Calculated properties

Formula; Case; Theory; Remark; Standard Gibbs free energy change at 25 °C [kJ/mol]
aqueous conversion of [Ce(C2H6O7P2)(H2O)7]²⁺ (tricapped trigonal prismatic, singlet, ligand bound by 2 phosphoryl O, protonated at alcohol O and phosphoryl O ×2) to [Ce(C2H7O7P2)(OH)(H2O)6]²⁺ (tricapped trigonal prismatic, singlet, ligand bound by 2 phosphoryl O, protonated at alcohol O and phosphoryl O ×3); "balanced by liquid water; ligand, in any protonation state: 1-hydroxyethane-1,1-diphosphonate"; LC-ωPBE-D3(BJ)/SMD//B3LYP-D4 with no outer waters; not checked against measurements; 9.6
aqueous conversion of [Fe(C2H3O2)2(H2O)4]⁺ (octahedral, sextet, ligand bound by 2 carboxyl O) to [Fe(C2H3O2)2(H2O)3]⁺ (pentagonal bipyramidal, sextet, ligand bound by 4 carboxyl O); "balanced by liquid water; ligand, in any protonation state: acetate"; r²SCAN-D4/SMD//B3LYP-D4 with no outer waters; not checked against measurements; -3.2
aqueous conversion of [Ce(C2H4O2)(OH)(H2O)7]³⁺ (capped square antiprismatic, singlet, ligand bound by 1 carboxyl O, protonated at carboxyl O) to [Ce(C2H3O2)(H2O)8]³⁺ (capped square antiprismatic, singlet, ligand bound by 1 carboxyl O); "balanced by liquid water; ligand, in any protonation state: acetate"; ωB97M-V/SMD//B3LYP-D4 with no outer waters; not checked against measurements; -0.2
aqueous conversion of [Zr(H2PO4)(OH)(H2O)6]²⁺ (dodecahedral, singlet, ligand bound by 1 phosphoryl O, protonated at phosphoryl O ×2) to [Zr(HPO4)(H2O)6]²⁺ (dodecahedral, singlet, ligand bound by 2 phosphoryl O, protonated at phosphoryl O); "balanced by liquid water; ligand, in any protonation state: phosphate"; LC-ωPBE-D3(BJ)/SMD//B3LYP-D4 with no outer waters; not checked against measurements; -14.1
aqueous conversion of [AlF5(H2O)]²⁻ (octahedral, singlet) to [AlF5]²⁻ (trigonal bipyramidal, singlet); equation balanced using liquid H2O; r²SCAN-D4/SMD//B3LYP-D4 with no outer waters; not checked against measurements; -14.9
aqueous conversion of [Ce(NH3)(OH)(H2O)7]³⁺ (capped square antiprismatic, singlet) to [Ce(NH3)(OH)(H2O)6]³⁺ (dodecahedral, singlet); equation balanced using liquid H2O; ωB97M-V/SMD//B3LYP-D4 with 12 explicit outer waters and a learned potential's vibrations; "not checked against measurements; unsure by about 10 kJ/mol"; 28.0
aqueous conversion of [Fe(C6H5N3)(H2O)5]²⁺ (octahedral, quintet, ligand bound by 1 ring N, protonated at ring N) to [Fe(C6H5N3)(H2O)4]²⁺ (trigonal bipyramidal, quintet, ligand bound by 1 ring N, protonated at ring N); "balanced by liquid water; ligand, in any protonation state: benzotriazole"; PBE0-D3(BJ)/SMD//B3LYP-D4 with no outer waters; not checked against measurements; 12.7
the aqueous conversion of [Ce(SO4)(H2O)7]⁺ (dodecahedral, doublet, ligand bound by 1 sulfuryl O) to [Ce(SO4)(H2O)7]⁺ (capped square antiprismatic, doublet, ligand bound by 2 sulfuryl O); ligand, in any protonation state: sulfate; ωB97M-V/SMD//B3LYP-D4 with no outer waters; not checked against measurements; 0.4
aqueous conversion of [Fe(C3H4N2)(H2O)5]²⁺ (octahedral, quintet, ligand bound by 1 ring N, protonated at ring N) to [Fe(C3H4N2)(H2O)6]²⁺ (pentagonal bipyramidal, quintet, ligand bound by 1 ring N, protonated at ring N); "balanced by liquid water; ligand, in any protonation state: imidazole"; r²SCAN-D4/SMD//B3LYP-D4 with no outer waters; not checked against measurements; 28.6
aqueous conversion of [FeF2(H2O)4]⁺ (octahedral, sextet) to [FeF2(H2O)5]⁺ (pentagonal bipyramidal, sextet); equation balanced using liquid H2O; ωB97M-V/SMD//B3LYP-D4 with no outer waters; not checked against measurements; 45.9
aqueous conversion of [Ti(H2O)6]³⁺ (octahedral, doublet) to [Ti(H2O)7]³⁺ (capped trigonal prismatic, doublet); equation balanced using liquid H2O; r²SCAN-D4/SMD//B3LYP-D4 with no outer waters; not checked against measurements; 16.5
the aqueous conversion of [CuF2(H2O)4] (octahedral, doublet) to [CuF2(H2O)3] (square pyramidal, doublet); balanced by liquid water; ωB97M-V/SMD//B3LYP-D4 with 12 explicit outer waters and a learned potential's vibrations; "not checked against measurements; unsure by about 10 kJ/mol; a structure keeps a stray imaginary mode"; 2.0